{"compound": "Ge(111) whose top-layer Ge atoms each carry one F", "system": "etch step (*Ge)2GeF2 + Cl2(g) → (*Ge)GeClF2 + *GeCl (Cl2 breaking the Ge-Ge back bond; once the site has reacted with 1 F2), 1.25 nm² surface cell", "method": "transition-state theory on HSE06-D3(BJ)//r2SCAN+rVV10", "remark": "r2SCAN+rVV10 missed its lab check on barriers; a lower path may exist; an adsorbed atom starts beneath the surface", "log10 r (r in s⁻¹ per free site) from the gas phase at 1 Torr, 25 °C": -11.2, "log10 r (r in s⁻¹ per free site) from the gas phase at 1 Torr, 250 °C": -5.3, "log10 r (r in s⁻¹ per free site) from the gas phase at 1 Torr, 600 °C": -2.1, "log10 of the rate constant (s⁻¹) from the adsorbed state at 25 °C": -4.3, "log10 of the rate constant (s⁻¹) from the adsorbed state at 250 °C": 2.7}
{"compound": "α-cristobalite SiO2(101) slab with 4.9 single Si–OH groups per square nanometer of surface", "system": "reaction O-WF5* + AcOH → O-WF4(OAc)* + HF (co-reactant's ligand exchange; following O-H* + WF6 → O-WF5* + HF; the grafted W is bonded to one O of the surface), 1.63 nm² supercell", "method": "transition-state theory on RPBE//r2SCAN+rVV10", "remark": "r2SCAN+rVV10 missed its lab check on barriers; a lower path may exist", "log10 of the barrier-crossing rate in s⁻¹ per vacant site from the gas phase at 100 °C and 1 Torr": -15.4, "log10 of the barrier-crossing rate in s⁻¹ per vacant site from the gas phase at 200 °C and 1 Torr": -12.4, "log10 of the barrier-crossing rate in s⁻¹ per vacant site from the gas phase at 300 °C and 1 Torr": -10.3, "log10 of the barrier-crossing rate in s⁻¹ per vacant site from the gas phase at 400 °C and 1 Torr": -8.9, "log10 of the rate constant (s⁻¹) for reaction from the adsorbed state at 100 °C": -5.9, "log10 of the rate constant (s⁻¹) for reaction from the adsorbed state at 200 °C": -2.3}
{"compound": "Si(111), with one H on each top Si atom", "system": "etch step (*Si)3Si(OCH3) + HF(g) → (*Si)2SiF(OCH3) + *SiH (HF breaking the Si-Si back bond), 1.15 nm² cell", "method": "transition-state theory on HSE06-D3(BJ)//r2SCAN+rVV10 with a CCSD(T) cluster correction", "remark": "r2SCAN+rVV10 missed its lab check on barriers", "log₁₀ of the barrier-crossing rate (s⁻¹ per free site) from the gas phase at 25 °C and 1 Torr": -28.1, "log₁₀ of the barrier-crossing rate (s⁻¹ per free site) from the gas phase at 250 °C and 1 Torr": -14.8, "log₁₀ of the barrier-crossing rate (s⁻¹ per free site) from the gas phase at 600 °C and 1 Torr": -7.6, "log10 of the rate constant in s⁻¹ for reaction from the adsorbed state at 25 °C": -23.8, "log10 of the rate constant in s⁻¹ for reaction from the adsorbed state at 250 °C": -8.3, "log10 of the rate constant in s⁻¹ for reaction from the adsorbed state at 600 °C": 0.1}